We ran HSE06 on a Nb-for-Ti substitution in Ag<sub>2</sub>TiF<sub>6</sub> [P4<sub>2</sub>/mnm] (remark: further charges may be stable) and found that its (1+/0) thermodynamic transition level above the valence band edge is 2.48 eV and its (1+/0) thermodynamic transition level below the conduction band edge is 1.74 eV.
When ZnCoF<sub>6</sub>(0001) surface [R-3] (terminated by half a layer of Zn over 3 F, from the bulk band edges) is calculated with r2SCAN+U, the electron affinity is 8.45 eV.
When B vacancy in Mg2B24C [P-4n2] (site 8i at 0.08 0.33 0.6) is calculated with r2SCAN with HSE06 band edges, the FWHM at room temperature of the luminescence from hole capture by a centre of charge -2 is 0.37 eV.
We ran PBE0 on the complex formed by a C-for-O substitution and a Sr-for-Zr substitution in baddeleyite (ZrO<sub>2</sub>) and found that its (2+/0) thermodynamic transition level above the valence band edge is 3.64 eV, its (0/1−) thermodynamic transition level above the valence band edge is 3.66 eV, its (1−/2−) thermodynamic transition level above the valence band edge is 3.95 eV and its (2−/4−) thermodynamic transition level above the valence band edge is 4.27 eV.